Calculated properties

* trigonal Zr3CN2 (P-3m1, #164), Cl(N) defect, 1 in 8: DFT (LDA) DOS within ~0.4 eV of EF 0.292 states/eV per atom
* CsCu4As3 (P4/mmm): DFT (LDA) DOS within ~0.4 eV of EF 0.506 states/eV per atom
* monoclinic SnSi7C8 (Pm, #6), neutral V(Si) defect (site 7 of 7), 32-atom cell, from the pure elements: DFT-r2SCAN (remark: doubtful: it includes the strain energy of another functional's geometry) E_form 7.35 eV
* rhombohedral GaTlGe2Te2 (R3m, #160): PET-MAD-S 1.6+D3(BJ) (machine-learned potential) (remark: without LO-TO splitting) highest optical phonon frequency at Γ 276 cm-1
* B4 zinc(II) oxide, (10-10) slab, 11.2 Å film: RPBE+D3 (remark: doubtful: it includes the strain energy of another functional's geometry) surface energy per unit area 1.24 J/m2
* CuAg3Br4 (P-43m): AM05 average electron effective mass 0.20 mₑ
* monoclinic Cd2ZnTe3 (Cm, #8): DFT-PBEsol unit-cell edge length a 7.785 Å, lattice parameter b 13.46 Å, c-axis length 4.475 Å, density 5.824 g/cm³, average nearest-neighbor distance 2.691 Å, average nearest-neighbor distance around Zn (CN = 4) 2.644 Å
* tetragonal Pb3SnO4 (I4mm, #107), two-dimensional crystal, 3 layers: rVV10 (remark: doubtful) ionization potential (IP) 3.24 eV
* AlSb (F-43m), (110) surface, 13.1 Å film: DFT-PBEsol ionization potential (IP) 4.86 eV; vs measured: ionisation energy = 5.15 eV (single crystal, (110) face, photoelectric threshold)
* rock-salt scandium mononitride (Fm-3m, #225): DFT (LDA) DOS within ~0.2 eV of EF 0.034 states/eV per atom
* fcc elemental tin, (111) slab, 10.9 Å film: PET-OMAD-S (machine-learned potential) surface energy per unit area 0.37 J/m2; vs measured: Sn (phase not stated): mean surface energy = 0.685 J/m² (at high temperature, zero creep)
* monoclinic Rb12IClBr10 (C2/m, #12): DFT-PBEsol average electron effective mass 0.31 mₑ
* hexagonal MoHfN2 (P-6m2, #187), (11-20) slab, 6.0 Å film: DFT-PBEsol surface energy per unit area 1.86 J/m2
* monoclinic Ga4In4P2Sb3As3 (C2, #5): PET-OMat-S (machine-learned potential) formation energy per atom -0.19 eV/atom
* cubic lithium hydride (LiH) (Fm-3m, #225), neutral V(Li) defect, 54-atom cell: DFT (LDA) (remark: doubtful) M_tot per cell 0.001 Bohr magnetons, largest atomic spin magnetic moment 0.000 Bohr magnetons
* triclinic SnSi2GeO8 (P1, #1): DFT-r2SCAN formation energy per atom -2.30 eV/atom
* hexagonal tungsten disulphide (WS2) (P63/mmc, #194), two-dimensional crystal, 1 layer: rev-vdW-DF2 (remark: doubtful: it includes the strain energy of another functional's geometry) formation energy per atom -0.95 eV/atom
* orthorhombic Al3Ga2Sb5 (Imm2, #44), neutral Al(Sb) defect (next to 4 Al), 30-atom cell: DFT-r2SCAN average outward movement of the atoms coordinating the defect site -0.095 Å, maximum displacement of a host atom from its unrelaxed position 0.116 Å
* rhombohedral ZnMgO2 (R3m, #160), neutral V(Zn) defect, 28-atom cell: DFT-PBE M_tot per cell 2 Bohr magnetons, largest atomic spin magnetic moment 0.264 Bohr magnetons
* antifluorite lithia, neutral V(Li) defect, 48-atom cell: MS2 calculated largest gap near EF 5.439 eV, calculated highest occupied to lowest unoccupied eigenvalue gap 0.000 eV; vs measured: undoped Li2O (Fm-3m): band gap = 8.0 eV (single crystal)
* Al3NPAs (P3m1), (11-20) surface, 7.3 Å film: DFT-PBEsol surface energy per unit area 0.43 J/m2
* monoclinic SnSi4Ge5 (Cm, #8), B(Si) defect (site 4 of 4), 1 in 12: PET-OMat-S (machine-learned potential) substitutional energy 0.74 eV
* wurtzite InSb (P63mc), (10-10) surface, 12.0 Å film: PW91 electron affinity χ 3.78 eV; vs measured: InSb (F-43m): electron affinity = 4.6 eV
* NaAgSe (P4/nmm), neutral Li interstitial, 24-atom cell, from the pure elements: DFT-r2SCAN (remark: doubtful: it includes the strain energy of another functional's geometry) E_form 0.64 eV
* SnGe (F-43m), (110) surface, 4.4 Å film, hydrogen-capped: DFT-PBE surface energy referenced to the bulk and molecular H2 0.387 J/m2
* monoclinic Al3Ga2InN6 (Cm, #8), neutral In(Ga) defect (site 2 of 2), 36-atom cell, from the pure elements: DFT-PBE E_form 1.32 eV
* orthorhombic AlIn2As2Sb (Imm2, #44): DFT-PBEsol volume per atom 28.4 A^3/atom
* TaAs (I41md), (100) surface, 3.4 Å film: PET-OMat-S+D3(BJ) (machine-learned potential) surface energy per unit area 2.28 J/m2
* MgF2 (Pa-3): DFT-PBE (remark: doubtful: it includes the strain energy of another functional's geometry) formation energy per atom -3.44 eV/atom; vs measured: MgF2 (rutile, P42/mnm): formation enthalpy = -1124 kJ/mol
* tetragonal SnCuO2 (P4mm, #99): PBE+D3 volume per atom 15.8 A^3/atom
* monoclinic TiZr2HfO8 (Pm, #6), Cu(Ti) defect, 1 in 4: DFT-HSE06 calculated largest gap near EF 2.499 eV, calculated highest occupied to lowest unoccupied eigenvalue gap 0.294 eV, M_tot per cell 1 Bohr magnetons, largest atomic spin magnetic moment 0.815 Bohr magnetons
* trigonal Pb2Ag5O6 (P-31m, #162): DFT (LDA) DOS within ~0.4 eV of EF 0.124 states/eV per atom